Simulation summary

- FeCuAl (#129): r²SCAN heat of formation -0.2 eV per atom
- Tc$_{2}$FeAl$_{3}$ (#47): r²SCAN heat of formation -0.3 eV per atom
- Zn$_{4}$MnTe$_{4}$Se (#82): r2SCAN+rVV10 heat of formation -0.6 eV per atom
- iron(III) titanate (Fe$_{2}$TiO$_{5}$) (#63): r2SCAN+U heat of formation -2.3 eV per atom [experiment: formation enthalpy = -1753.5 kJ/mol (pseudobrookite, 298 K)]
- OsSbTe (#14): r²SCAN heat of formation -0.1 eV per atom
- Mn6CoRu (P4/mmm): r²SCAN heat of formation -0.1 eV per atom
- BiTeSe$_{4}$ (#10): rev-vdW-DF2 heat of formation -0.1 eV per atom
- fluorite-type AuIn$_{2}$: r²SCAN heat of formation -0.3 eV per atom [experiment: formation enthalpy = -18 kcal/mol, or -0.26 eV/atom (298.15 K)]
- diarsenic pentasulfide (As$_{2}$S$_{5}$) (#2): r²SCAN heat of formation 0.0 eV per atom [experiment: As2S5 (amorphous): formation enthalpy = -146 kJ/mol (298.15 K)]
- Zr9Mo4O3 (P63/mmc): r²SCAN heat of formation -1.2 eV per atom
- silicon monoselenide (SiSe) (#62): r²SCAN heat of formation 0.0 eV per atom
- Sc5SbTe5 (Cm), no spin: r²SCAN heat of formation -1.3 eV per atom
- Co5B16 (Pmma): r²SCAN heat of formation -0.1 eV per atom
- orthorhombic calcium dihydride: r²SCAN heat of formation -0.7 eV per atom [experiment: formation enthalpy = -44.5 kcal/mol (298 K)]
- Hf$_{2}$NiAl$_{8}$ (#123): r²SCAN heat of formation -0.4 eV per atom
- NaHfSe$_{2}$ (#164): r²SCAN heat of formation -1.4 eV per atom
- MgVP4O12 (C2/c): HSE heat of formation -2.4 eV per atom
- NaSbTeO$_{6}$ (#74): r²SCAN heat of formation -1.4 eV per atom
- zircon-type lutetium vanadate (#141): HSEsol heat of formation -3.2 eV per atom
- half-Heusler VRuSb (F-43m): r²SCAN heat of formation -0.3 eV per atom
- Mn$_{2}$FeB$_{2}$ (#127): r²SCAN heat of formation -0.3 eV per atom
- SiI2Br (Pnma): r2SCAN+rVV10 heat of formation -0.5 eV per atom
- Mg$_{2}$Rh$_{3}$Si (#65): r²SCAN heat of formation -0.8 eV per atom
- BaY$_{2}$ZnO$_{5}$ (#62): r²SCAN heat of formation -3.2 eV per atom
- MnSn (P6/mmm): r²SCAN heat of formation 0.0 eV per atom
- BiInS (C2/m): vdW-DF3-opt2 heat of formation -0.3 eV per atom
- Li$_{2}$Ca$_{4}$Si$_{4}$O$_{13}$ (#2): r²SCAN heat of formation -3.1 eV per atom
- Mg$_{2}$ScSbO$_{6}$ (#146): r²SCAN heat of formation -2.7 eV per atom
- double hexagonal close-packed iron(I) hydride: r²SCAN heat of formation 0.1 eV per atom
- MgRhSb (#216): GGA-PBEsol heat of formation -0.5 eV per atom
- Ba$_{2}$TiOF$_{6}$ (#9): r²SCAN heat of formation -3.9 eV per atom
- ZrNiSi (#62): r²SCAN heat of formation -0.9 eV per atom